Calculations on a free-standing 2D crystal of PuI3 (space group Cmcm, orthorhombic) (2-layer slab) with rVV10 (remark: doubtful) yield an average DOS within approximately ±0.2 eV of the Fermi level of 1.375 states/eV per atom and a near-EF spin polarization of 100 %.